Y4GeCSb (Cmcm) by r2SCAN => mean ε2 over 800–2500 nm (interband only, no Drude term) 15
NaHg2UCl6 (Fm-3m) by r2SCAN+U shifted to the HSE06 gap => zero-frequency electronic refractive index 1.97, electronic part of the relative permittivity (εel) 3.89, refractive index n (λ = 589 nm) 1.90, threshold energy for direct absorption of 1 per micrometer 1.38 eV, calculated absorption onset relative to the band gap 0.09 eV, threshold energy for direct absorption of 10 per micrometer 3.36 eV
C7H6N2O3 (P21/c) by HSE06 => calculated direct band gap 2.93 eV, calculated electronic band gap Eg with SOC included 2.91 eV
C11H9F2N3O2 (P21) by r2SCAN+rVV10 => shortest C–H bond length 1.08 Å, shortest C–O bond length 1.22 Å, closest N–N contact distance 1.30 Å, shortest C–N bond length 1.34 Å, shortest C–F bond length 1.35 Å, closest C–C contact distance 1.38 Å
ordered Sr0.5Ca0.5Au5 (Pmmm) by r2SCAN => maximum ρλ over the transport axes 20.6 ×10⁻¹⁶ Ω m²
Sr2TiS8O28 (P21/c) by r2SCAN => me* (DOS) 25 mₑ, Nc at 300 K 3.1e+21 per cm³, CB1–CB2 separation 0.00 eV, valence-band hole effective mass 13 mₑ, mdh* 13 mₑ, Nv at 300 K 1.2e+21 per cm³
Ba2ScTeO6 (Fm-3m) by r2SCAN => CIELAB lightness 39, CIELAB red-green coordinate a* -1, b* -8, metric chroma C*ab 8
C12H8I4N2O2Ru (P-1) by r2SCAN+rVV10 => heat of formation -0.2 eV/atom